DFT results

PBE+D4 gives the (100) facet of In5As3Sb2 (I-4m2) (film 4.4 angstroms in thickness) an IP of 4.75 eV.
PBEsol gives a film with its surfaces parallel to the (110) planes of InP (ca. 8 Å thick, outermost indium exchanged for yttrium) an IP of 4.46 eV.
PBE gives the (110) facet of rock-salt SrO (film 3.6 angstroms in thickness) an IP of 3.16 eV.
PBE+D4 gives the (11-20) facet of B2AsSb (R3m) (film 7.0 angstroms in thickness) an IP of 4.87 eV.